Simulation summary

Formula; Space group; System; Theory; Remark; Result; observed
ordered Sn0.5Ge0.5Te; R-3m, #166; (0001) in-plane biaxial strain of +1.6%; LDA; -; "energy relative to the unstrained cell 4.016 meV/atom; mean in-plane stress, positive in tension 1.403 GPa"; -
WMoRh3Al7; P312, #149; -; MACE-MPA-0 (machine-learned potential); -; formation energy -0.42 eV per atom; -
15R-silicon carbide; R3m, #160; +0.75% [0001]/[11-20] shear strain; GFN1-xTB (tight binding); doubtful; mean electron effective mass 0.54 electron masses; unstrained SiC (15R, R3m): electron mass 1 m_e
NbTeSe; -; 2D sheet; PBEsol; -; "density of states within about 0.2 eV of the Fermi level 1.026 states/eV per atom; mean in-plane Young's modulus of the sheet 71.34 N/m"; -
Hf3V2CN4; R3m, #160; -; PET-OMat-S (machine-learned potential); -; "elastic constant C44 154.9 GPa; Poisson's ratio (Hill average) 0.255; longitudinal speed of sound in a polycrystal 6.213 km/s; transverse speed of sound in a polycrystal 3.564 km/s; elastic Debye temperature 533.8 K"; -
ordered W0.5Mo0.5; R-3m, #166; -; LDA; -; calculated band gap 0.00 eV; -
SnTiS2Te2; Pm; -; LDA; -; density of states within about 0.2 eV of the Fermi level 0.343 states/eV per atom; -
ordered Zr0.5Ti0.5I4; P2, #3; -; MS2; doubtful: it includes the strain energy of another functional's geometry; formation energy -0.98 eV per atom; -
CdHg2Zn5Se8; Pm, #6; -; PET-OMat-S (machine-learned potential); -; lowest optical phonon at the zone centre (negative if imaginary) 18.17 cm⁻¹; -
V2PbGe; Pmmm, #47; -; PET-OMat-S (machine-learned potential); -; volume 17.4 Å³ per atom; -
BAlAsBi; P3m1; -; PET-OMat-S (machine-learned potential); -; volume 21.2 Å³ per atom; -
Nd2V2O7; Fd-3m, #227; (001) in-plane biaxial strain of -3%; PBEsol; -; calculated band gap 0.00 eV; -
ordered Sn0.5Si0.5O2; Pc, #7; (001) in-plane biaxial strain of +1.5%; r2SCAN; -; volume 17.6 Å³ per atom; -
wurtzite InAs; P63mc; -; PBE; -; lowest optical phonon at the zone centre (negative if imaginary) 38.29 cm⁻¹; -
WSSe; P3m1, #156; -; PBE+D3(BJ); -; formation energy -0.75 eV per atom; -
aluminum nitride (AlN); F-43m, #216; (001) in-plane biaxial strain of -0.8%; PBE; -; "lowest optical phonon at the zone centre (negative if imaginary) 640.0 cm⁻¹; mean electronic relative permittivity 4.646"; unstrained AlN (zinc blende, F-43m): electronic permittivity 4.2
BaSr2Ti3O9; P-3m1, #164; (0001) in-plane biaxial strain of +1%; r2SCAN; -; calculated smallest direct gap 2.403 eV; -
Au7Cu; C2/m, #12; (100) in-plane biaxial strain of +3%; PBEsol; -; volume 17.0 Å³ per atom; -
AuCuO4; Amm2, #38; -; LDA; doubtful: it includes the strain energy of another functional's geometry; formation energy -0.15 eV per atom; -
CdZnW2O8; P2, #3; -; PET-OMat-S (machine-learned potential); -; "shear modulus (Hill average) 41.43 GPa; Young's modulus (Hill average) 111.7 GPa; Poisson's ratio (Hill average) 0.347; longitudinal speed of sound in a polycrystal 4.864 km/s; transverse speed of sound in a polycrystal 2.351 km/s; elastic Debye temperature 339.6 K"; -
V4Co4SnSi3; P-43m, #215; -; r2SCAN; -; calculated band gap 0.73 eV; -
hcp copper; -; uniaxial [11-20] strain of +3%; EAM (force field); -; "energy relative to the unstrained cell 3.370 meV/atom; uniaxial stress, positive in tension 2.800 GPa"; -
LiTlBr2; P4/mmm, #123; -; AM05; -; mean electron effective mass 0.36 electron masses; -
aluminum vanadate (AlVO4); I-4m2, #119; (100) in-plane biaxial strain of +1%; PBE; -; calculated smallest direct gap 0.736 eV; -